Langmuir–Hinshelwood step Zn(C2H5)2* + IrCl(CO)3* → Zn(C2H5)2Cl* + Ir(CO)3* on Ir(111) / harmonic transition-state theory on optB88-vdW//rev-vdW-DF2 (remark: the same calculation in rev-vdW-DF2 missed its lab check on barriers; a reactant or product has no intact minimum; further bonds break past the saddle) / log10 of the forward rate coefficient in s⁻¹ per surface site at 200 °C, for unit coverages of the reactants: 12.9 / log10 of the forward rate coefficient in s⁻¹ per surface site at 300 °C, for unit coverages of the reactants: 12.9 / log10 of the forward rate coefficient in s⁻¹ per surface site at 400 °C, for unit coverages of the reactants: 12.8
gas-phase dissociative electron attachment e⁻ + Sn(OtBu)4 → Sn(OtBu)3 + OtBu⁻ / B2GP-PLYP-D3(BJ)//ωB97X-D3(BJ) (remark: not checked against measurements) / thermodynamic threshold energy at 0 K: 1.61 eV
WSi2 in I4/mmm, No. 139, freestanding NW (wire axis ∥ [001], D = 0.44 nm), W3Si6 per period, 9 atoms in total / PBEsol on rescaled r2SCAN geometries (remark: partly reconstructed from the ideal cut) / density of states at the Fermi level: 0.633 states/(eV atom)
nickel adatom on the Al termination of CsCl-type NiAl(100), lowest-energy termination, no surface reconstruction / RPBE (remark: not checked against measurements; this ideal face wouldn't be stable in equilibrium) / effective formation energy at 300 °C relative to the stoichiometric bulk crystal: 0.03 eV